Calculated properties

Rb$_3$ZnNi$_2$F$_9$ (P$\bar{3}$m1, No. 164)
functional: r²SCAN+U
conduction-band density-of-states effective mass: 7.7 mₑ
conduction band effective density of states N$_c$ at 300 K: 5.4e+20 cm⁻³
gap to the next-higher conduction band in the same spin channel: 0.08 eV
hole effective mass: 22 mₑ
hole DOS effective mass: 32 mₑ
hole effective density of states (Nv) at 300 K: 4.5e+21 cm⁻³

Rb$_3$V$_2$Cl$_2$F$_5$ (I4/mmm, No. 139)
functional: r²SCAN+U
conduction-band density-of-states effective mass: 2.2 mₑ
conduction band effective density of states N$_c$ at 300 K: 8.2e+19 cm⁻³
gap to the next-higher conduction band in the same spin channel: 0.04 eV
hole effective mass: 47 mₑ
hole DOS effective mass: 42 mₑ
hole effective density of states (Nv) at 300 K: 6.9e+21 cm⁻³